DFT results

compound & system & theory & remark & result \\
\hline
WF6 adsorbed on hydroxylated wurtzite ZnO(10-10), with 3.0 terminal OH, 3.0 bridging OH and 3.0 H2O per nm² & coverage 0.75 per nm², intact & ωB97M-V//r2SCAN+rVV10 & not checked against measurements; a bond of the surface opens & E$_{ad}$ (negative values indicate attraction to the surface) -1.89 eV \\
HNEt2 adsorbed on fluorinated α-Al2O3(0001), with 15.3 bridging F per nm² & coverage 0.73 per nm², intact & HSE06-D3//r2SCAN+rVV10 & not checked against measurements & E$_{ad}$ (negative values indicate attraction to the surface) -0.46 eV \\
adsorbed CH$_{3}$CCH on Si-terminated NbSi$_{2}$(10$\bar{1}$2) & - & rev-vdW-DF2 & this method missed its lab check & adsorption energy, with more negative values meaning stronger binding -2.55 eV; reaction energy of formation from gaseous CH$_{4}$ and gaseous H$_{2}$ 2.28 eV \\
CH$_{3}$NC(CH$_{3}$)NCH$_{2}$ adsorbed on the ScSi (010) face terminated by scandium and silicon (c axis shortest, b axis longest) & - & RPBE//rev-vdW-DF2 & the same calculation in rev-vdW-DF2 missed its lab check; the program warned about an electronic state & adsorption energy, with more negative values meaning stronger binding -2.19 eV; formation energy relative to CH$_{4}$(g), NH$_{3}$(g) and H$_{2}$(g) 4.60 eV \\
HfCp(NMe2)3 adsorbed on Si(111), with one H on each top Si atom & adsorbed without dissociation, 0.87/nm² & rev-vdW-DF2//r2SCAN+rVV10 & not checked against measurements & E$_{ad}$ (negative values indicate attraction to the surface) -0.56 eV \\
SiMe2(NMe2)2 adsorbed on dried amorphous SiO2, with strained, exposed Si and 1.4 free OH per nm² & adsorbed without dissociation, 0.69/nm² & rev-vdW-DF2//r2SCAN+rVV10 & the same calculation in r2SCAN+rVV10 missed its lab check; one small patch, and a learned potential made the glass; the surface is metastable, as it has a lower form & E$_{ad}$ (negative values indicate attraction to the surface) -1.70 eV \\
RhCl(CO)$_{2}$ adsorbed on Rh(111) with a precoverage of 6.0 NH nm⁻² & 1.01 nm² surface supercell & RPBE//rev-vdW-DF2 & the same calculation in rev-vdW-DF2 missed its lab check on clean surfaces; the layer rearranges into a higher form than its reference, and a lower one may exist & adsorption energy, with more negative values meaning stronger binding -1.48 eV; E$_{ads}$ − E$_{ads}$(clean surface), positive if weaker 0.44 eV \\
CoCp2 adsorbed on β-Si3N4(0001) with 6.0 F and 6.0 NH per nm² & adsorbed without dissociation, 0.67/nm² & HSE06-D3//r2SCAN+rVV10 & not checked against measurements & E$_{ad}$ (negative values indicate attraction to the surface) -0.55 eV \\
N2 adsorbed on N/Ti-terminated TiN(100) & - & r2SCAN+rVV10//rev-vdW-DF2 & the same calculation in rev-vdW-DF2 missed its lab check & adsorption energy, with more negative values meaning stronger binding -0.54 eV; reaction energy of formation from gaseous NH$_{3}$ and gaseous H$_{2}$ 1.45 eV \\
SF$_{6}$ adsorbed at the bare (10$\bar{1}$0) facet of GaN & adsorbed without dissociation, 1.01/nm² & r2SCAN+rVV10 & not checked against measurements; at best metastable, as a reacted form is lower in r2SCAN+rVV10 & E$_{ad}$ (negative values indicate attraction to the surface) -0.35 eV \\
SiHCl$_{3}$ on amorphous InGaZnO$_{4}$ with 6.9 OH/nm² & adsorbed without dissociation, 0.86/nm² & rev-vdW-DF2//r2SCAN+rVV10 & not checked against measurements; one small patch, and a learned potential made the glass; the surface is metastable, as it has a lower form; at best metastable, as a reacted form is lower in r2SCAN+rVV10; a bond of the surface opens & E$_{ad}$ (negative values indicate attraction to the surface) -0.98 eV \\
SiHMe3 adsorbed on bare Co(0001) & adsorbed without dissociation, 1.19/nm² & r2SCAN+rVV10 & this method missed its lab check; at best metastable, as a reacted form is lower in r2SCAN+rVV10 & E$_{ad}$ (negative values indicate attraction to the surface) -0.45 eV \\
ZrCl$_{4}$ adsorbed on a bare Si$_{0.5}$Ge$_{0.5}$(100) slab, p(2×2), dimers buckled & adsorbed without dissociation, 0.82/nm² & ωB97M-V//r2SCAN+rVV10 & the same calculation in r2SCAN+rVV10 missed its lab check; one random arrangement of the alloy & E$_{ad}$ (negative values indicate attraction to the surface) -1.75 eV \\
acetic acid adsorbed on hydroxylated bixbyite Y2O3(111), with 3.1 bridging OH per nm² & coverage 0.52 per nm², intact & HSE06-D3//r2SCAN+rVV10 & not checked against measurements; at best metastable, as a reacted form is lower in r2SCAN+rVV10 & E$_{ad}$ (negative values indicate attraction to the surface) -1.52 eV \\
TiI4 on fluorinated m-HfO2(-111), surface F density 18.3 × 10¹⁴ cm⁻² & coverage 0.76 per nm², intact & rev-vdW-DF2//r2SCAN+rVV10 & not checked against measurements; the surface is metastable, as it has a lower form; a bond of the surface opens & E$_{ad}$ (negative values indicate attraction to the surface) -0.46 eV \\
Al(C2H5)2(hfac) adsorbed on Al-terminated θ-CuAl2(001) & hfac: hexafluoroacetylacetonate & rev-vdW-DF2 & this method missed its lab check & adsorption energy, with more negative values meaning stronger binding -2.56 eV; formation energy referenced to solid Al and gas-phase CH$_{4}$, H$_{2}$O, HF and H$_{2}$ 8.16 eV \\